Simulation summary

Formula  System  Method  Remark  ΔH$_{r}$ at 298 K [eV]
reaction 2 MoOF4(g) + 3 HCHO(g) → Mo(s) + MoO2F2(g) + 3 CO(g) + 6 HF(g)  -  ωB97M(2) with measured sublimation enthalpies  the same calculation in ωB97M-V missed its lab check  0.64
reaction Ti(C6H6)2(g) + 6 AlH(CH3)2(g) → TiAl(s) + 5 Al(CH3)3(g) + 3/2 C6H6(g)  -  CCSD(T) with measured sublimation enthalpies and rev-vdW-DF2's formation energy of the solid  -  -4.29
gas-to-solid reaction forming one TiSi$_{2}$(s) from TiCl$_{4}$(g) and 4 SiH$_{2}$Cl$_{2}$(g), with 2 SiCl$_{2}$(g) and 8 HCl(g) as by-products  -  ωB97M-V with measured sublimation enthalpies and rev-vdW-DF2's formation energy of the solid  this method missed its lab check  7.78
the reaction Co(tmeda)Cl2(g) + SiCl4(g) + 3 H2(g) → CoSi(s) + tmeda(g) + 6 HCl(g)  tmeda: tetramethylethylenediamine  ωB97M-V with measured sublimation enthalpies and rev-vdW-DF2's formation energy of the solid  this method missed its lab check  3.17
reaction Rh(CH2CHCH2)3(g) + 9/2 N2H4(g) → Rh(s) + 9 HCN(g) + 12 H2(g)  -  CCSD(T) with measured sublimation enthalpies  -  5.17
reaction Ir(cod)Cp(g) + 13 HCOOH(g) → Ir(s) + 26 CO(g) + 43/2 H2(g)  cod: 1,5-cyclooctadiene  ωB97M(2) with measured sublimation enthalpies  the same calculation in ωB97M-V missed its lab check  20.17
the reaction MoF6(g) + 7/2 SiH3N(CH3)2(g) → MoSi2(s) + 3/2 SiF4(g) + 7/2 HN(CH3)2(g) + 7/2 H2(g)  -  ωB97M(2) with measured sublimation enthalpies and rev-vdW-DF2's formation energy of the solid  the same calculation in ωB97M-V missed its lab check  -8.81
reaction Ru(chd)(CO)3(g) → Ru(s) + chd(g) + 3 CO(g)  chd: 1,3-cyclohexadiene  ωB97M-V with measured sublimation enthalpies  this method missed its lab check  1.26
reaction Ta((CH3)3CN)(N(CH3)2)3(g) + 2 SiH2I2(g) → TaSi2(s) + CH3C(CH2)CH3(g) + 2 CH3NCH2(g) + 2 HCN(g) + 7/2 H2(g) + 4 HI(g)  -  ωB97M(2) with measured sublimation enthalpies and rev-vdW-DF2's formation energy of the solid  the same calculation in ωB97M-V missed its lab check  8.16
reaction Ti(N(CH3)2)3Cp(g) + 2 [Al(N(CH3)2)3]2(g) → Al3Ti(s) + AlCp(g) + 15 CH3NCH2(g) + 15/2 H2(g)  -  ωB97M(2) with measured sublimation enthalpies and rev-vdW-DF2's formation energy of the solid  the same calculation in ωB97M-V missed its lab check  25.36
reaction Co(tmeda)Cl2(g) + H2(g) → Co(s) + tmeda(g) + 2 HCl(g)  tmeda: tetramethylethylenediamine  ωB97M-V with measured sublimation enthalpies  this method missed its lab check  1.31
reaction 5 Al(N(CH3)2)3(g) + TiCpCl3(g) → TiAl2(s) + 3 AlCl(g) + 15 CH3NCH2(g) + 5/2 C2H2(g) + 15/2 H2(g)  -  ωB97M-V with measured sublimation enthalpies and rev-vdW-DF2's formation energy of the solid  this method missed its lab check  29.62